r2SCAN+rVV10 shifted to the HSE06 gap predicts that Na4NdHo3Te8 [R-3m, No. 166] (remark: 4f levels left out) has a calculated offset of the absorption onset above the band gap of 1.03 eV, an E_onset (direct absorption, α = 10/μm) of 2.87 eV, a linear absorption coefficient (direct transitions, 589 nm) of 0.15 per μm and a maximum theoretical PV efficiency for a 0.5-micrometer-thick absorber (direct absorption only) of 8.5 %.
r2SCAN predicts that the 57Fe Mössbauer resonance in FeCoAl12 [Amm2, No. 38] has an isomer shift (IS) at the Fe site relative to α-Fe of 0.16 mm/s, a Fe Mössbauer ΔEQ of 0.40 mm/s, a zz component of the Fe electric-field-gradient tensor in its principal axis system of 2.31 ×10²¹ V/m² and an asymmetry parameter of the electric field gradient at Fe of 0.43.
r2SCAN predicts that Ca8PdAu2 [C2/m, No. 12] has a formation energy from the elements of -0.47 eV per atom.
r2SCAN predicts that Ni4PdPt3 [P4/mmm] has a zz component of the Pd electric-field-gradient tensor in its principal axis system of -1.64 ×10²¹ V/m², an asymmetry parameter of the electric field gradient at Pd of 0.00, an abs(CQ) for Pd of 26.2 MHz and a highest-frequency Pd NQR line of 7.87 MHz.
r2SCAN predicts that Ca2ZnIn5 [I4/mmm] (remark: metallic, and in good metals electrons carry most of the heat) has a B/G ratio of 1.50, a longitudinal wave velocity of 3.70 km/s, a shear-wave speed cs of 2.20 km/s, a mean sound velocity vm of 2.43 km/s, a TD of 249 K and a minimum lattice thermal conductivity of 0.53 W/m·K.
r2SCAN+rVV10 predicts that Nd4Sb3 [I-43d, No. 220] has an unscreened plasma frequency of 2.34 eV, a root mean square (RMS) electron velocity on the Fermi surface of 2.52 ×10⁵ m/s and an electrical resistivity times electron MFP of 23.7 ×10⁻¹⁶ Ω m².
r2SCAN predicts that BaAg6Ge2 [P4/mmm] has a ⟨V_Bader⟩(Ba) of 25.7 Å3, a ⟨V_Bader⟩(Ag) of 19.2 Å3 and a ⟨V_Bader⟩(Ge) of 22.1 Å3.
r2SCAN+U+rVV10 predicts that MnCl2·H2O [Pnma] has a mh* (∥ b) of 0.69 mₑ and a hole mass along the a-axis of 36 mₑ.
r2SCAN predicts that Zr4TiRu5 [P4/mmm, No. 123] has a wavelength of the dip in R(λ) of 520 nm and a reflectivity at the dip of 52 %.
r2SCAN predicts that FeN4 (iron tetranitride) [C2/m, No. 12] has a calculated band-gap energy of 0.00 eV.
r2SCAN predicts that Ba5NiAu [C2/c, No. 15] has a formation energy from the elements of -0.15 eV per atom.
r2SCAN+U gives Sr2LaV3O9 [C2/m, No. 12] a shortest V–O bond length of 1.81 angstrom, a shortest La–O bond length of 2.65 angstrom and a shortest Sr–O bond length of 2.68 angstrom.
r2SCAN predicts that Ba2SrHf2O7 [I4/mmm, No. 139] has a shear modulus μ of 74.6 GPa, a Young's modulus E of 189 GPa, a Poisson's ratio ν of 0.27, a density of 7.41 g/cm^3, a bulk modulus −V(∂P/∂V) of 135 GPa and a universal elastic anisotropy index of 0.39.
r2SCAN predicts that Hf2TaFe5B2 [P4/mbm, No. 127] has an abs(CQ) for Ta of 366 MHz, a highest-frequency Ta NQR line of 78.5 MHz, a zz component of the B electric-field-gradient tensor in its principal axis system of -0.13 ×10²¹ V/m², an asymmetry parameter of the electric field gradient at B of 0.83, an abs(CQ) for B of 0.128 MHz and a highest-frequency B NQR line of 0.071 MHz.
r2SCAN predicts that Ca10(AsO4)6(CO3) [P1, No. 1] has a conduction-band effective mass of 0.52 mₑ.
r2SCAN predicts that Al2Am2SiO7 [P21, No. 4] has a shortest Si–O bond length of 1.60 angstrom, a shortest Al–O bond length of 1.72 angstrom and a shortest Am–O bond length of 2.46 angstrom.